First-principles data

## gas-phase ligand-exchange reaction RuCl4 + SiH2Cl2 → RuHCl3 + SiHCl3
r2SCAN-D4//ωB97X-D3(BJ) results
remark: not checked against measurements; a ground state's spin is unsure
H(products) − H(reactants) at 298 K: -66.1 kJ/mol